Formula, Symmetry, System, Method, Result
Cd2MgTe3, Cmc21, carriers: holes, "HSE06 with spin-orbit coupling where it matters, averaged at 300 K, over all directions", avg. m_h* at the HSE06 level 0.73 mₑ
Hf4Sb2Te3S8, P3, -, r2SCAN+rVV10, B_0 22 GPa
Nd4O5Se, P-3m1, (01-12) surface, r²SCAN, surface formation energy 0.8 J/m^2
PdY2, Pnma, -, r²SCAN, total magnetic moment per atom 0.0 μ_B/atom